Simulation summary

With r²SCAN, we obtain for LaRuPbSi (P21/m) an electronic density of states near the Fermi level (within about 0.4 eV) of 0.419 states/eV per atom.

With PBEsol, we obtain for the trigonal ordered AlP0.25As0.75(11-20) surface (No. 156) (4.0 Å slab) a CBM depth below vacuum of 3.79 eV.

With HISS, we obtain for the rhombohedral ordered Sn0.2Ge0.8S0.4Se0.6(11-20) surface (No. 160) (3.9 Å slab) a CBM depth below vacuum of 3.73 eV.

Calculations on a Cd_In center in tetragonal CrHf2In (No. 123) (1 out of 8) with r²SCAN+SOC yield an electronic density of states near the Fermi level (within about 0.4 eV) of 0.680 states/eV per atom.

Calculations on a Cd_Ag center (next to 12 Ag) in cubic Ag7Ni (No. 225) (1 out of 28) with r²SCAN yield a unit cell dimension a of 8.078 Å, a ⟨dNN⟩ (dopant site, 12-fold coordination) of 2.869 Å and a relative change in volume per atom of 0.533 %.

With AM05, we obtain for the orthorhombic AuBa2Cu(010) surface (No. 38) (4.5 Å slab) (remark: doubtful: it includes the strain energy of another functional's geometry) a surface energy per unit area of 0.74 J/m2.

Calculations on rhombohedral Ru3Te6V (No. 148) with PBEsol yield a formation energy per atom of -0.24 eV/atom.

With r²SCAN+rVV10, we obtain for triclinic FeO5Ti2 (No. 2) a theoretical HOMO-LUMO gap of 0.437 eV.

With PBEsol, we obtain for triclinic Ga5GeIn2P2Sb6 (No. 1) (far configuration) an electronic density of states near the Fermi level (within about 0.4 eV) of 0.162 states/eV per atom and a pair interaction energy (negative = attractive) of -0.093 eV.

With HSE06, we obtain for RbSnCl2I (P21/m) a theoretical Eg (direct) of 2.655 eV.

With HSE06, we obtain for trigonal Al2Cu2Pt (No. 156) an electronic density of states near the Fermi level (within about 0.2 eV) of 0.268 states/eV per atom.

Calculations on orthorhombic GeO5Sb2 (No. 36) with r²SCAN (remark: doubtful) yield a mh* (harmonic average over directions) of 1.817 m₀.

Calculations on the orthorhombic ordered Rb0.5Li0.5Br(001) surface (No. 71) (7.7 Å slab) with r²SCAN+rVV10 (remark: doubtful: it includes the strain energy of another functional's geometry) yield a surface energy per unit area of 0.30 J/m2.

Calculations on hexagonal Au3Pd (No. 194) with r²SCAN (remark: doubtful) yield an electronic density of states near the Fermi level (within about 0.4 eV) of 0.330 states/eV per atom.

Calculations on orthorhombic CN2OZr4 (No. 65) with PBEsol yield a V/N of 12.1 A^3/atom.

Calculations on a neutral Sb_As center (site 4 of 5) in monoclinic ordered AlP0.125As0.625Sb0.25 (No. 6) (48-site supercell) with r²SCAN yield an average outward relaxation of the first-neighbor shell around the defect of 0.143 Å and a maximum atomic displacement in the host lattice of 0.147 Å.

With r²SCAN, we obtain for monoclinic Ir6MnTi5 (No. 10) (remark: not the ground state) a polycrystalline longitudinal elastic wave velocity vl of 5.199 km s⁻¹, a transverse elastic wave velocity in the polycrystal of 2.695 km s⁻¹ and a θD^el of 366.2 K.

Calculations on CoTeBr (C2/m) with HSE06 yield a theoretical energy gap of 1.21 eV.

Calculations on the (110) surface of HoCu2In (Fm-3m) (4.6 Å film) with PBEsol yield a max. atomic spin moment ms of 3.455 μB.

With HSE06, we obtain for a neutral Sr_i center in monoclinic HfIrO6Sr2 (No. 12) (30-site supercell) a total spin moment per cell of 1 μB and a max. atomic spin moment ms of 0.461 μB.

Calculations on a neutral V_Ti center in rhombohedral AlMo4TiW2 (No. 166) (32-site supercell) with r²SCAN yield an average outward relaxation of the first-neighbor shell around the defect of -0.092 Å and a maximum atomic displacement in the host lattice of 0.102 Å.

Calculations on a Ni_Pd center in monoclinic Ag3CuPd4 (No. 12) (1 out of 16) with r²SCAN yield an electronic density of states near the Fermi level (within about 0.4 eV) of 0.598 states/eV per atom.

Calculations on monoclinic ordered Mg0.6Zn0.3Hg0.1S0.2Te0.8 (No. 8) with HSE06 yield a formation energy per atom of -0.84 eV/atom.

With PBEsol, we obtain for the tetragonal Ga3LaPt(100) surface (No. 107) (10.8 Å slab) a WF of 4.09 eV.

Calculations on tetragonal AlMo4S8 (No. 119) with HISS yield a magnetization M of 0.08 μB/atom.

With r²SCAN+rVV10, we obtain for an Yb_Lu center in zircon-type LuO4V (No. 141) (1 out of 6) a total spin moment per cell of 1 μB and a max. atomic spin moment ms of 0.937 μB.

With HSE06, we obtain for tetragonal MgSe4SiTl2 (No. 121) a theoretical energy gap of 1.24 eV.

With LDA, we obtain for rhombohedral Cd5Se3Te4Zn2 (No. 160) a theoretical HOMO-LUMO gap of 0.040 eV.

With BEEF-vdW, we obtain for Cd substituting for Mg in MgScRh4 (F-43m) (1 in 4) an electronic density of states near the Fermi level (within about 0.4 eV) of 0.952 states/eV per atom.

Calculations on a neutral Rh vacancy (site 1 of 3) in Sr3Rh8B6 (Fmmm) (34-atom cell) with r²SCAN yield an electronic density of states near the Fermi level (within about 0.4 eV) of 0.280 states/eV per atom.

Calculations on rhombohedral As2BaO11Ta2 (No. 166) with PBEsol yield a B0 of 80 GPa.

With r²SCAN+SOC, we obtain for a neutral V_In center (site 3 of 3) in tetragonal AuIn3Pd4 (No. 123) (32-site supercell) an electronic density of states near the Fermi level (within about 0.4 eV) of 0.373 states/eV per atom.